Calculated properties

## LaAcN₂ (Pmn2₁, orthorhombic)
r2SCAN+rVV10 results
density ρ: 8.21 g cm⁻³
formation energy with respect to competing phases: 1 meV per atom
cohesive energy Ec: 5.89 eV atom⁻¹

## UAl26B54 (P6/mmm)
r²SCAN results
E_form: -0.03 eV atom⁻¹

## Na₂Tl₅Ag₃Mg₂Hg₂S₁₄ (1 0 2̄) (P2₁, monoclinic)
r²SCAN results
surface energy γ: 0.23 J/m^2

## Ti₁₆N₁₉ (Fmmm, orthorhombic)
r²SCAN results
E_form: -1.77 eV atom⁻¹